Computed values

formula; case; method; remark; result
AlEt3 adsorbed on amorphous SiO2 with 4.1 OH per nm²; coverage 0.69 per nm², reacted: split into AlC4H10 (on O) and C2H5 (on Si), 1 Al-C bond opened; RPBE-D3//r²SCAN+rVV10; "the same calculation in r2SCAN+rVV10 missed its lab check; one small patch, and a learned potential made the glass; counts from the monomer, though the vapour can be largely dimers; the surface is metastable, as it has a lower form; other products may be lower"; reactive adsorption energy from the gas (negative if exothermic) -1.65 eV
zinc-blende SiC (3C, F-43m) with 6.25% Al substitution on the Si sublattice (3.0×10²¹ dopants/cm³); periodic array of neutral dopants, at the undoped r2SCAN lattice, no spin-orbit coupling; HSE06 on r²SCAN geometries; not checked against measurements; scattering potential of the dopant for valence band holes (product of cell volume and r.m.s. matrix element, wave vector change 1.02 Å⁻¹, 0.17 eV from the band edge) 50 eV Å³
a-InGaZnO₄ at a low density of 5.53 g/cm³; "O atom (bonded to 1 In and 2 Ga; to 1 In, 2 Ga and 1 Zn without the defect; 2.85 Å from the defect) at interstitial H (charge -1; as a hydroxyl; nearest metals Ga at 2.4 Å, Zn at 2.5 Å, Ga at 2.7 Å, In at 2.9 Å and Zn at 3.0 Å)"; HSE06 on r²SCAN geometries; "such values missed their lab check; a learned potential made the glass; metals trap two of the electrons, and in HSE06 such forms are almost never as stable as charge +1; includes a lasting rearrangement of the glass; the sign means little, as η is near 1"; ¹⁷O C_Q 4.60 MHz
electron-impact cracking of AsOI gas to AsO⁺ + I + 2e⁻; -; CCSD(T)//ωB97X-D3(BJ); not checked against measurements; 0 K thermochemical threshold energy 10.37 eV
N_O-H complex near the amorphous Al₂O₃/bixbyite In₂O₃(001) interface; 0.1 Å into the bixbyite In2O3 from interface 1; TASK; "one site in one model; a metastable level in HSE06; the passivant doesn't stay bonded at the defect; includes a wider rearrangement of the stack; the same calculation in HSE06 missed its lab check"; "ε(+4/+3) − E_VBM of bixbyite In₂O₃ 0.44 eV; ε(+3/+2) − E_VBM of bixbyite In₂O₃ 0.61 eV; ε(+2/+1) − E_VBM of bixbyite In₂O₃ 0.58 eV"
gaseous SnCl3; name: tin trichloride; PBE0-D3(BJ)//ωB97X-D3(BJ); not checked against measurements; "IE_v 9.60 eV; adiabatic ionization potential 8.70 eV; vertical electron affinity (VEA) 3.24 eV; EA_ad 3.99 eV; vertical detachment energy of the anion 4.43 eV"
gaseous PtHMe3⁻; doublet, anion of: hydridotrimethylplatinum; ωB97X-D3(BJ); -; "net atomic charge of platinum in the Hirshfeld scheme 0.19 e; Hirshfeld charge on the terminal H atom bonded to the central Pt -0.12 e; lowest sum of Hirshfeld atomic charges over one CH3 ligand -0.41 e; highest Hirshfeld charge on any one methyl ligand -0.25 e; Hirshfeld atomic spin population of platinum 0.62; Hirshfeld spin density on the terminal H of the central Pt atom 0.14"
reaction MoHCp(CO)3(g) + 3/4 CH3OH(g) → Mo(s) + CpH(g) + 3/8 CH2CHCCH(g) + 3/2 CO2(g) + 3/4 HCHO(g); -; CCSD(T) with measured sublimation enthalpies; -; reaction enthalpy ΔH at T = 298 K 0.62 eV